First-principles data

HfTi2O6 [C2, No. 5]
functional: GGA-PBEsol
remark: doubtful
unit-cell parameter b: 5.726 Å
cell parameter along the c axis: 6.385 Å

TlTaO3 [Pbcm, No. 57]
functional: GGA-PBEsol
remark: doubtful
unit-cell parameter b: 10.02 Å
cell parameter along the c axis: 5.717 Å

BaCrSTe [Pmm2, No. 25]
functional: GGA-PBEsol
unit-cell parameter b: 5.137 Å
cell parameter along the c axis: 9.666 Å
density: 5.216 g/cm^3
mean nearest-neighbour distance: 2.670 Å

AuBr, 2D form, in-plane uniaxial ε = +3%, ⊥ shortest lattice translation
functional: GGA-PBEsol
unit-cell parameter b: 5.913 Å
z_max − z_min of the atomic positions: 4.030 Å
in-plane lateral strain: -1.963 %